Within r2SCANh, InAlB2P4 (Pmm2) (under 7.5 GPa) is found to have a computed band gap of 0.9 eV. Within HSE06, Lu2OSeF2 (R-3m) is found to have a computed band gap of 3.8 eV. cadmium stannate (Pbam) (+2.25% strain applied along the [001] axis) was studied in HSE06, where its computed band gap equals 2.0 eV. Within HSE06, MgIn8 (I4/mmm) is found to have a computed band gap of 0.0 eV. TaNbV3 (Cm) (under 6 GPa) was studied in PBEsol, where its computed band gap equals 0.0 eV. Within HISS, TiVBr6 (P-31m) (lattice parameters set to HfVBr6 values) is found to have a computed band gap of 2.1 eV. Within optPBE-vdW, ordered Cs0.25Rb0.75I2 (Cm) is found to have a computed band gap of 1.3 eV. Ga2PbBr6 (R3) (-4.5% biaxial strain in the (0001) plane) was studied in rVV10, where its computed band gap equals 2.4 eV. IrAgCu6 (P4/mmm) was studied in HSE06, where its computed band gap equals 0.0 eV. IGZO (R3m) (-1.5% strain applied along the [11-20] axis) was studied in LC-ωPBE, where its computed band gap equals 8.4 eV. In the lab, unstrained InGaZnO4 (phase not stated) shows a band gap of 3.4 eV. Within vdW-DF2, SnBi4S7 (P-3m1) (-1.2% strain applied along the [11-20] axis) is found to have a computed band gap of 0.7 eV. orthorhombic barium disilicide (-0.8% isotropic strain within the (010) plane) was studied in GW (G₀W₀@r2SCAN), where its computed band gap equals 1.4 eV. In the lab, unstrained BaSi2 (orthorhombic, BaSi2 type, Pnma) shows a band gap of 1.3 eV (300 K, indirect; one of two listed values).